Calculated properties

1. Na2IrO4 in C2/m, (001)-oriented surface, film thickness 10.4 Å: DFT (r2SCAN) average nearest-neighbor distance 2.029 angstrom, z_max − z_min of the slab's atomic positions 8.632 angstrom, minimum interatomic distance 1.824 angstrom
2. Y2Pt6Al in C2/m, (001)-oriented surface, film thickness 12.0 Å: DFT (r2SCAN) average nearest-neighbor distance 2.567 angstrom, z_max − z_min of the slab's atomic positions 9.662 angstrom, minimum interatomic distance 2.449 angstrom
3. Sc4RhPd2Au in R-3m, (10-10)-oriented surface, film thickness 5.3 Å: DFT (r2SCAN) average nearest-neighbor distance 2.651 angstrom, z_max − z_min of the slab's atomic positions 3.996 angstrom, minimum interatomic distance 2.562 angstrom
4. RbTlAu2I4 in I222, (001) surface, 8.7 Å film: hybrid DFT (HSE06) average nearest-neighbor distance 2.836 angstrom, z_max − z_min of the slab's atomic positions 8.139 angstrom, minimum interatomic distance 2.577 angstrom
5. PtPd3 in I4/mmm, (100)-oriented surface, film thickness 5.8 Å: DFT (r2SCAN) average nearest-neighbor distance 2.712 angstrom, z_max − z_min of the slab's atomic positions 3.994 angstrom, minimum interatomic distance 2.693 angstrom
6. In5Te2SeS2 in R-3m, (11-20) surface, 8.3 Å film: DFT (r2SCAN) average nearest-neighbor distance 2.750 angstrom, z_max − z_min of the slab's atomic positions 6.897 angstrom, minimum interatomic distance 2.543 angstrom
7. Rh4CuAl5 in P4/mmm, (110)-oriented surface, film thickness 8.4 Å: DFT (r2SCAN) average nearest-neighbor distance 2.521 angstrom, z_max − z_min of the slab's atomic positions 6.421 angstrom, minimum interatomic distance 2.456 angstrom
8. Co3Ni2Si5 in P4/mmm, (110)-oriented surface, film thickness 5.9 Å: DFT (r2SCAN) average nearest-neighbor distance 2.343 angstrom, z_max − z_min of the slab's atomic positions 4.143 angstrom, minimum interatomic distance 2.266 angstrom